Task: estimate the PBEsol result for the (11-20) face of SnPbSeTe [R3m] (d_slab = 8.7 Å).
Answer: mean distance to the nearest neighbour 2.843 Å, distance between the film's outermost nuclei 6.766 Å and shortest distance between two atoms 2.755 Å